First-principles data

* Cd4HgS2Te3 (Cm), -1% biaxial strain in the (100) plane: PBE elastic strain energy 1.424 meV/atom, direction-averaged in-plane stress σ$_{ip}$ (positive for tension) -0.619 GPa
* ZrSi$_{2}$N$_{4}$ (No. 160), (0001)-plane biaxial strain: +3.6%: PBEsol elastic strain energy 23.91 meV/atom, direction-averaged in-plane stress σ$_{ip}$ (positive for tension) 9.552 GPa
* t-ZrO$_{2}$, (110)-plane biaxial strain: -1.2%: PBE elastic strain energy 4.239 meV/atom, direction-averaged in-plane stress σ$_{ip}$ (positive for tension) -4.657 GPa
* TiGeO$_{4}$ (No. 65), (001)-plane biaxial strain: -0.8%: optB88-vdW elastic strain energy 1.491 meV/atom, direction-averaged in-plane stress σ$_{ip}$ (positive for tension) -2.942 GPa